Formula; System; Theory; Remark; d_min(Hf–O) [Å]; Maximum bond distance r_max(Hf–O) [Å]; Distance from surface Hf to the bonded Se atom of the adsorbate [Å]
amorphous HfO₂ with 6.7 OH groups/nm²; "surface Hf atom (bonded to 6 O, and to Se of the adsorbate; 3.3 Å below the adsorbate-free surface's top heavy atom) beside intact adsorbed H2Se, at a coverage of 0.84/nm²"; r2SCAN+rVV10; one small patch, and a learned potential made the glass; 1.98; 2.26; 3.19